DFT results

tetragonal Ga2AlAsSb2 (I-4m2, #119) | DFT (PBEsol) | unit-cell edge length a 5.337 Å | lattice parameter c 9.000 Å | mass density 6.282 g/cc | mean NN distance 2.747 Å | shortest interatomic distance 2.736 Å